Computed values

monoclinic Sr2PbSnO6 (space group C2/m) by LAK => calculated band gap 1.3 eV
tetragonal In3P2As (space group I4/mmm), Pb atom occupying an In lattice site (Pb_In) (next to 4 As and 2 P), with 6.67% lead by LAK => mean density of states in a window of roughly ±0.4 eV centred on E_F 0.434 states/eV per atom
rhombohedral GeSi4 (space group R-3m), As atom occupying a Si lattice site (As_Si) (site 1 of 4), with 4.17% arsenic by PBE => cell length a 3.913 Å, lattice parameter c 47.77 Å, average distance from the dopant site to its 4 nearest neighbors 2.483 Å, volume change per atom 0.446 %
2H-WTe2 by rev-vdW-DF2 => average volume per atom 26 Å^3/atom
monoclinic Mg2Cd2Zn2S5O (space group Cm) by PBE => average distance from O to its 4 nearest neighbors 2.109 Å, average distance from S to its 4 nearest neighbors 2.468 Å
(100)-oriented tetragonal In3GaTe4 surface (space group I-42m), 16.4-Å-thick slab by LDA => mean distance to the closest neighbouring atom 2.832 Å, height difference between the highest and lowest nuclei in the film 15.13 Å, shortest interatomic contact 2.605 Å
monoclinic In3Al3P3SbAs2 (space group Pm) by PET-OMat-S (machine-learned potential) => bulk modulus 58 GPa
(110)-oriented tetragonal TiVCN surface (space group P4/mmm), 8.3-Å-thick slab by r2SCAN+rVV10 => work function Φ 3.7 eV
rhombohedral GaAlNAs (space group R3m) by r2SCAN => mean density of states in a window of roughly ±0.2 eV centred on E_F 0.113 states/eV per atom
trigonal MgCd3Zn2O6 (space group P3m1), Ga atom occupying a Zn lattice site (Ga_Zn) (site 1 of 2), 1 in every 6 substituted by r2SCAN => cell length a 3.388 Å, lattice parameter c 16.96 Å, average distance from the dopant site to its 4 nearest neighbors 1.900 Å, volume change per atom -0.084 %
(100)-oriented tetragonal NbNiAl2 surface (space group I-4m2), 5.7-Å-thick slab by PBEsol => mean density of states in a window of roughly ±0.2 eV centred on E_F 0.760 states/eV per atom
AlGaN2 (space group R-3m), neutral N vacancy, 28-atom cell, from the pure elements by PBE => formation energy 3.7 eV
Hf6CN5 (space group C2/m), (100) surface, 13.5 Å film by r2SCAN => work function Φ 2.0 eV
trigonal MoSi3C4 (space group P3m1), neutral C vacancy (V_C) (site 1 of 4), calculated in a cell of 32 atoms by r2SCAN (remark: doubtful: the average over energy may be far from the value at the Fermi level itself, and can even change the other way) => mean density of states in a window of roughly ±0.4 eV centred on E_F 0.298 states/eV per atom
La6TiVO12 (space group P-62m) by HSEsol => magnetic moment 0.1 μ_B/atom
hexagonal WMo3S2Te6 (space group P-6m2), I atom occupying a S lattice site (I_S), 1 in every 6 substituted by rev-vdW-DF2 => substitution energy 1.0 eV